Calculated properties

PdIrBa2Ge [P4/nmm] by r²SCAN => perceptual lightness L* 69, CIE a* 0.00, CIELAB b* (+ yellow, − blue) 5, CIELAB chroma C* 5
Ga8Ag3Tb3 [Immm] by r²SCAN => perceptual lightness L* 82, CIE a* 1, CIELAB b* (+ yellow, − blue) 0.00, CIELAB chroma C* 1
Ga4As3N [P-43m] by r²SCAN => perceptual lightness L* 61, CIE a* 1, CIELAB b* (+ yellow, − blue) -7, CIELAB chroma C* 7
Sc4SbTe3 [Cmmm] by r2SCAN+rVV10 => perceptual lightness L* 58, CIE a* 1, CIELAB b* (+ yellow, − blue) -5, CIELAB chroma C* 6
Bi2GaIn8 [Immm] by r²SCAN => perceptual lightness L* 93, CIE a* 0.00, CIELAB b* (+ yellow, − blue) 1, CIELAB chroma C* 1
InSn5Se6 [C2/m] by r2SCAN+rVV10 => perceptual lightness L* 81, CIE a* 0.00, CIELAB b* (+ yellow, − blue) -5, CIELAB chroma C* 5
Ca2Ag2Al [Immm] by r²SCAN => perceptual lightness L* 89, CIE a* 0.00, CIELAB b* (+ yellow, − blue) 4, CIELAB chroma C* 4
PdNb2Ta2 [Fmmm] by r²SCAN => perceptual lightness L* 81, CIE a* 1, CIELAB b* (+ yellow, − blue) 6, CIELAB chroma C* 6
ZnRh9V2 [P4/mmm] by r²SCAN => perceptual lightness L* 90, CIE a* -1, CIELAB b* (+ yellow, − blue) 2, CIELAB chroma C* 2
Pd4Mg2Y3 [C2/m] by r²SCAN => perceptual lightness L* 78, CIE a* 1, CIELAB b* (+ yellow, − blue) 10, CIELAB chroma C* 10
InCdZr2 [Cmmm] by r²SCAN => perceptual lightness L* 73, CIE a* 0.00, CIELAB b* (+ yellow, − blue) 1, CIELAB chroma C* 1
ZnNi2ScY [Imm2] by r²SCAN => perceptual lightness L* 77, CIE a* -2, CIELAB b* (+ yellow, − blue) 1, CIELAB chroma C* 2
SnLa2Se [Cmcm] by r2SCAN+rVV10 => perceptual lightness L* 67, CIE a* 2, CIELAB b* (+ yellow, − blue) 0.00, CIELAB chroma C* 2
InSc4 [I4/m] by r²SCAN => perceptual lightness L* 79, CIE a* 0.00, CIELAB b* (+ yellow, − blue) 9, CIELAB chroma C* 9
InTe5 [Cm] by r2SCAN+rVV10 => perceptual lightness L* 90, CIE a* 0.00, CIELAB b* (+ yellow, − blue) -1, CIELAB chroma C* 2
Cu9Mg2Y [P63/mmc] by r²SCAN => perceptual lightness L* 85, CIE a* 6, CIELAB b* (+ yellow, − blue) 5, CIELAB chroma C* 8
ScNdGe [I4/mmm] by r²SCAN => perceptual lightness L* 74, CIE a* 3, CIELAB b* (+ yellow, − blue) 2, CIELAB chroma C* 4
CuZr2 [I4/mcm] by r²SCAN => perceptual lightness L* 82, CIE a* 2, CIELAB b* (+ yellow, − blue) 6, CIELAB chroma C* 6
EuMgCdTl [F-43m] by r²SCAN => perceptual lightness L* 86, CIE a* 0.00, CIELAB b* (+ yellow, − blue) 11, CIELAB chroma C* 11
Au3CuBa2 [Fmmm] by r²SCAN => perceptual lightness L* 73, CIE a* 2, CIELAB b* (+ yellow, − blue) 5, CIELAB chroma C* 6
NiMn3V4 [Pmmm] by r²SCAN => perceptual lightness L* 75, CIE a* 2, CIELAB b* (+ yellow, − blue) -1, CIELAB chroma C* 2
Ir2YSi4 [Pnma] by r²SCAN => perceptual lightness L* 71, CIE a* -1, CIELAB b* (+ yellow, − blue) -1, CIELAB chroma C* 1
Al3Pd2Sr4 [C2/m] by r²SCAN => perceptual lightness L* 80, CIE a* 1, CIELAB b* (+ yellow, − blue) 11, CIELAB chroma C* 11
Co3Fe5 [I4/mmm] by r²SCAN => perceptual lightness L* 78, CIE a* 1, CIELAB b* (+ yellow, − blue) 1, CIELAB chroma C* 2